First-principles data

Q: What does MACE-MPA-0+D3(BJ) (machine-learned potential) give for a substitutional H impurity at the O site (next to 3 In and 1 Zn) in tetragonal ordered Cd0.5Zn0.5In2O4 (space group I-4m2) (1 in 16)?
A: The substitution energy is 3.95 eV.

Q: What does PBE give for Cd4Te3Se (space group P-43m)?
A: The shear modulus (Hill average) is 14.03 GPa, the Young's modulus (Hill average) is 37.47 GPa, the energy of mixing from CdTe and CdSe in the F-43m structure is 9.720 meV/atom, the Poisson's ratio (Hill average) is 0.335, the longitudinal speed of sound in a polycrystal is 3.201 km/s and the transverse speed of sound in a polycrystal is 1.593 km/s.